When Ta13Sn3 (space group Amm2) is calculated with DFT-r2SCAN, the shear modulus is 64 GPa and the Young's modulus is 173 GPa.